Mo3AsP2 in No. 155 was studied in AM05 (remark: doubtful: it includes the strain energy of another functional's geometry), where its mixing energy relative to MoP and MoAs in the P-6m2 structure equals 21.44 meV per atom.